Calculated properties

orthorhombic Pb3Ge5 (Pmm2) | BEEF-vdW | E_f 0.22 eV/atom
ZrPtGe2 (P4/nmm), on the lattice of ZrCoGe2 | r2SCAN+rVV10 | electronic density of states near the Fermi level (within about 0.2 eV) 0.380 states/eV per atom
rhombohedral ZrCaN2 (R-3m), (0001) in-plane biaxial strain of +0.5% | DFT (PBEsol) | energy relative to the unstrained structure 0.841 meV/atom | average in-plane stress (tensile positive) 2.127 GPa
tetragonal NOBrF4 (I4cm), under 3 GPa pressure | rVV10 (remark: without LO-TO splitting) | maximum zone-center phonon frequency (no LO-TO splitting) 2161 cm-1
monoclinic Au2ThNa2Se4 (C2/m) | MGGAC | calculated smallest direct gap 0.707 eV
orthorhombic SnAlZn2Ba (Fmm2) | DFT (r2SCAN) | volume 24.1 A^3/atom
tetragonal Ga2Ti6C (P4/mmm), +2% uniaxial deformation along [001] | LAK | electronic density of states near the Fermi level (within about 0.2 eV) 0.931 states/eV per atom
cubic Ba4O3 (P-43m), (111) in-plane biaxial strain of +3.6% | DFT (PBEsol) (remark: without LO-TO splitting) | maximum zone-center phonon frequency (no LO-TO splitting) 324 cm-1
rhombohedral Y4Ba3O9 (R-3) | DFT (PBEsol) | E_f -3.27 eV/atom
TaNbMo2P4 (Amm2) | hybrid DFT (HSE06) | calculated band gap E_g 0.00 eV
Cu3Au-type Mn3Ge, (001) in-plane biaxial strain of -2% | PBEsol+SOC | magnetic moment 1.73 Bohr magnetons per atom; vs lab value: unstrained Mn3Ge (D0_22, I4/mmm): saturation moment per atom = 0.23 μB (298 K, composition Mn3.4Ge)
trigonal Al5Ag (P-3m1) | EAM (force field) | bulk modulus B 87 GPa
orthorhombic AlK3P2 (Ibam), (001) in-plane biaxial strain of +2.4% | r2SCAN+D4 | calculated band gap E_g 1.12 eV
Ag3BiSe4 (P-43m) | DFT (PBEsol) | ν_H 0.428 | polycrystalline longitudinal sound velocity 3.192 km/s | isotropic aggregate V_S 1.129 km/s | elastic Debye temperature θ_D 126.8 K
rhombohedral RhNaTe2 (R-3m) | PET-MAD-S 1.6 (machine-learned potential) | bulk modulus B 44 GPa
monoclinic Sn5Se6 (C2/m) | GAM (remark: doubtful: it relaxed to a cell whose proportions differ from the given one's by over 8%) | E_f -0.29 eV/atom